{"compound": "wurtzite AlN", "space_group": "#186", "system": "Hf-Hf pair (Hf(Al)–Hf(Al)), in its lowest form at each charge", "method": "r²SCAN", "remark": "not checked against measurements", "lowest principal value of the elastic dipole (positive if it expands the crystal) (charge -1, Fermi level at the valence band top) [eV]": 14.4, "middle principal value of the elastic dipole (positive if it expands the crystal) (charge -1, Fermi level at the valence band top) [eV]": 32.2, "highest principal value of the elastic dipole (positive if it expands the crystal) (charge -1, Fermi level at the valence band top) [eV]": 35.5}
{"compound": "monoclinic HfO2", "space_group": "#14", "system": "Nb-N pair (Nb(Hf)–N(i)), in its lowest form at each charge", "method": "HSE06", "remark": "the pair may not be bound; the supercell may bias an open shell's anisotropy; not checked against measurements", "lowest principal value of the elastic dipole (positive if it expands the crystal) (charge +3, Fermi level at the valence band top) [eV]": -3.0, "middle principal value of the elastic dipole (positive if it expands the crystal) (charge +3, Fermi level at the valence band top) [eV]": 6.0, "highest principal value of the elastic dipole (positive if it expands the crystal) (charge +3, Fermi level at the valence band top) [eV]": 8.7}
{"compound": "A-type La2O3", "system": "Hf-Zr pair (Hf(La)–Zr(La)), in its lowest form at each charge", "method": "DD-r2SCAN", "remark": "not checked against measurements", "lowest principal value of the elastic dipole (positive if it expands the crystal) (charge 0) [eV]": -17.2, "middle principal value of the elastic dipole (positive if it expands the crystal) (charge 0) [eV]": -6.0, "highest principal value of the elastic dipole (positive if it expands the crystal) (charge 0) [eV]": -0.9}
{"compound": "diamond cubic Si", "space_group": "#227", "system": "Bi-Zn pair (Bi(Si)–Zn(Si)), in its lowest form at each charge", "method": "HSE06", "lowest principal value of the elastic dipole (positive if it expands the crystal) (charge 0) [eV]": 6.0, "middle principal value of the elastic dipole (positive if it expands the crystal) (charge 0) [eV]": 11.9, "highest principal value of the elastic dipole (positive if it expands the crystal) (charge 0) [eV]": 13.6}